Ce2N2S in No. 164 | PET-OMat-S (machine-learned potential) | Hill shear modulus: 57.09 GPa | modulus of elasticity (Hill average): 145.9 GPa | c11: 184.7 GPa | c12: 85.13 GPa | c13: 68.99 GPa | c33: 173.8 GPa
HfZrTi2N4 in No. 25 | PET-MAD-S 1.6 (machine-learned potential) | lowest zone-centre optic mode frequency (negative when imaginary): 155.9 cm-1
Hf4Zr2TiCrN4 in No. 44 | HSE06 | average volume per atom: 14.7 Å³ per atom
CaV2Ga4 in No. 139 | PET-OMAD-S (machine-learned potential) | lowest zone-centre optic mode frequency (negative when imaginary): 115.9 cm-1
HfNb2TaC4 in P2/m | vdW-DF | average volume per atom: 11.9 Å³ per atom
L12 PtCu3, uniaxial strain ∥ [110]: +1% | WC | DOS within ~0.2 eV of E_F: 0.480 states/eV per atom | average band velocity magnitude at E_F: 5.591 10⁵ m/s
FeCo2AlC in No. 123 | MACE-MPA-0 (machine-learned potential) | Hill shear modulus: 107.6 GPa | modulus of elasticity (Hill average): 276.1 GPa | c11: 404.8 GPa | c12: 107.2 GPa | c13: 124.0 GPa | c33: 384.5 GPa
Rb2CaZnF6 in Fm-3m | DD-RSH-CAM | calculated electronic band gap: 12.11 eV